Computed values

crystal & space group & functional & remark & total magnetic moment per atom [Bohr magnetons per atom] \\
\hline
orthorhombic NdTiTaO$_6$ & No. 33 & r2SCAN & 4f moments left out & 0.00 \\